{"compound": "gas-phase addition W((CH3)3CN)2(N(CH3)2)2 + HCl → W((CH3)3CNH)((CH3)3CN)(N(CH3)2)2Cl", "method": "ωB97M-V//ωB97X-D3(BJ)", "κ_Eck at 100 °C for the highest-lying TS": 1, "κ_Eck at 200 °C for the highest-lying TS": 1, "κ_Eck at 300 °C for the highest-lying TS": 1, "κ_Eck at 400 °C for the highest-lying TS": 1}
{"compound": "alpha-Al2O3", "space_group": "R-3c, No. 167", "system": "Zn–Zn complex (Zn_{Al}–Zn_{Al}), charge 0, spin 1, about Ci symmetry, nucleus: Zn with 6 O at 1.91 to 2.16 Å, part of the defect, 1.98 Å from the atom with the most spin, mean of 2 alike", "method": "hybrid DFT (HSE06)", "remark": "HSE06, which gave the structure, may spread the hole too far", "spin density integrated over the atom's Voronoi cell [electrons]": 0.065, "atomic s spin population ρs (PAW sphere) [electrons]": -0.013, "site-projected net spin of p character (PAW sphere) [electrons]": -0.013, "d-projected spin magnetization within the atom's PAW sphere [electrons]": 0.091}
{"compound": "aminated monoclinic HfO2(001), with 3.8 bridging NH2 and 3.8 bridging OH per nm²", "system": "band of the N-H stretch of NH bonded to two Hf and Mo (one mode per cell) at the reacting site after the step N-H* + MoO2Cl2 → N-MoO2Cl* + HCl, 1.1 nm² cell", "method": "rev-vdW-DF2", "remark": "such values missed their lab check in r2SCAN+rVV10; the product may have lower forms", "harmonic normal-mode frequency [cm⁻¹]": 3374}
{"compound": "N on O's site near the interface of amorphous SiO2 on amorphous InGaZnO4", "system": "2.5 Å into the amorphous InGaZnO4 from interface 1, at a site bonded to 1 Ga + 1 In + 1 Zn", "method": "DFT (r2SCAN)", "remark": "one site in one model; a metastable level in HSE06; the glass itself may hold the carrier; a nearby site is lower; a lower state of another sort isn't counted; includes a wider rearrangement of the stack; not converged with the cell's size; an unsure charge correction; its depth differs with its charge; the same calculation in HSE06 missed its lab check", "Fermi level above the amorphous InGaZnO4 VBM at which charge states +5 and +4 have equal formation energy [eV]": 1.03}
{"compound": "reaction Rh(Me-amd)(CO)2* → Rh(Me-amd)(CO)* + CO* on Rh(111) precovered with 6.4 CH3 per nm²", "system": "1.57 nm² cell, Me-amd: N,N'-dimethylacetamidinate", "method": "harmonic transition-state theory on rev-vdW-DF2", "remark": "this method missed its lab check on clean surfaces' barriers; the saddle has no imaginary mode on a rigid slab; may be too fast, as any rise to the separated fragments isn't counted", "lg(k_fwd/s⁻¹) at 200 °C": 11.9, "lg(k_fwd/s⁻¹) at 300 °C": 12.1, "lg(k_fwd/s⁻¹) at 400 °C": 12.3}
{"compound": "rutile GeO2", "system": "Al–Si complex (Al_{Ge}–Si_{Ge}), charge -1, C2v symmetry, atom: the defect's Al, with 6 O as neighbours", "method": "DFT (r2SCAN)", "on-site force constant along the stiffest axis (all other atoms fixed) [eV/Å²]": 25.6, "on-site force constant along the intermediate principal axis (all other atoms fixed) [eV/Å²]": 17.1, "lowest eigenvalue of the single-atom Hessian (all other atoms frozen) [eV/Å²]": 16.4}
{"compound": "the reaction N2H4* + Br* → NH2NH* + HBr* on Mo/N-terminated β-Mo2N(001)", "method": "r²SCAN+rVV10//rev-vdW-DF2", "remark": "the same calculation in rev-vdW-DF2 missed its lab check; a lower minimum lies just before the saddle; no saddle, and the path may rise further", "peak energy of the proposed reaction pathway with respect to the separately adsorbed reactants [eV]": 1.89}
{"compound": "bare cubic TaN(100), distorted", "system": "surface Ta atom (bonded to H and 4 N, and to Si of the adsorbate; 0.5 Å below the adsorbate-free surface's top heavy atom; one of 2 alike) beside reacted SiH3 (split into SiH (on N and Ta) and 2 × H (on Ta)), coverage 0.65 per nm²", "method": "RPBE ΔSCF on r²SCAN+rVV10 geometries", "remark": "its lab check passed, but had no case like this; the thin slab distorts; the surface is metastable, as it has a lower form; the slab is probably too thin, so it may be 0.4 eV off; other products may be lower", "XPS chemical shift of Ta 4f7/2 from the substrate component [eV]": -0.95}
{"compound": "reaction Ir(MeCp)(chd)* → Ir(MeCp)* + chd* on Ir(211) precovered with 7.7 NH per nm²", "system": "1.82 nm² cell, chd: 1,3-cyclohexadiene", "method": "harmonic transition-state theory on rev-vdW-DF2", "remark": "this method missed its lab check on clean surfaces' barriers; an adsorbate's ring lies on the surface, and has nearly left its metal; the barrier may be far too high, as the path may not begin at the reactant's lowest pose; a lower path may have been missed; DFT didn't follow the whole path; may be too fast, as any rise to the separated fragments isn't counted", "lg(k_fwd/s⁻¹) at 200 °C": -6.3, "lg(k_fwd/s⁻¹) at 300 °C": -2.7, "lg(k_fwd/s⁻¹) at 400 °C": -0.2}
{"compound": "nickel silicide (Ni3Si)", "space_group": "Pm-3m, No. 221", "system": "Ti diffusing by the vacancy mechanism, substitutional on the Ni site, paired with V_Ni", "method": "RPBE on r²SCAN geometries", "remark": "the same calculation in r2SCAN missed its lab check; an upper bound", "diffusion activation energy at constant vacancy concentration [eV]": 0.77}
{"compound": "wurtzite ZnO(10-10) face after fluorination to 11.9 F atoms per nm²", "system": "Si atom (in H2ISi; bonded to 2 H and I, and to F of the surface) of reacted SiH2I2 (split into FH2ISi (with F from the slab, with no bond to the surface) and I (on Zn)), 0.75 nm⁻² coverage", "method": "HSE06 ΔSCF on r²SCAN+rVV10 geometries", "remark": "its lab check passed, but had no case like this; the surface is metastable, as it has a lower form; other products may be lower", "Si 2p3/2 core-level binding energy (CLBE, from the surface's pre-adsorption vacuum level, aligned to one measured peak) [eV]": 108.52}
{"compound": "reaction HI* → H* + I* on Ru(0001) precovered with 1.3 hfac per nm²", "system": "1.59 nm² cell, hfac: hexafluoroacetylacetonate", "method": "harmonic transition-state theory on RPBE//rev-vdW-DF2", "remark": "the saddle is mainly another motion than the bond's breaking", "lg(k_fwd/s⁻¹) at 200 °C": 11.8, "lg(k_fwd/s⁻¹) at 300 °C": 12.0, "lg(k_fwd/s⁻¹) at 400 °C": 12.2, "log10 of the reverse reaction rate per site in s⁻¹ at unit coverages and 300 °C": -6.2}